- tetragonal Ti₂CN (I4₁/amd), bound O–vacancy pair, with the vacancy on the Ti site,, O coordinated to 5 Ti, host C in off-lattice positions: r2SCAN (remark: not checked against measurements; the lowest interstitial has a host atom off its site, which may take a high barrier to reach; in the undisturbed crystal it would dissolve less, bind to vacancies much more strongly and perhaps move faster) ZPE-uncorrected E_bind(O_i–vacancy) with attraction taken as positive 4.13 eV, ZPE-corrected binding energy of interstitial oxygen to the vacancy (positive for attraction) 4.13 eV